| Crystal | Symmetry | System | Method | Remark | ⁶⁷Zn principal hyperfine coupling constant (smallest in magnitude) [MHz] | Intermediate-magnitude principal value of the ⁶⁷Zn hyperfine tensor [MHz] | Largest-magnitude principal value of the ⁶⁷Zn hyperfine tensor [MHz] |
|---|---|---|---|---|---|---|---|
| wurtzite ZnO | P63mc | vacancy of Zn, charge 0, spin 1, about Cs symmetry, nucleus: Zn with 4 O at 1.94 to 2.00 Å, 2.0 Å from the atom with the most spin, mean of 2 alike, the higher in isotropic coupling's size of 2 such | HSE06 | the isotropic part lacks core polarization | -8.64 | -9.11 | -11.7 |
| monoclinic InGaZnO₄ | P2/m, monoclinic | Pt(Ga), Ga and Zn ordered in rows, charge +2, spin 1/2, about C1 symmetry, nucleus: Zn with 4 O at 1.94 to 2.10 Å, 3.51 Å from the atom with the most spin | HSE06 | the isotropic part lacks core polarization | 0.70 | -3.80 | -4.46 |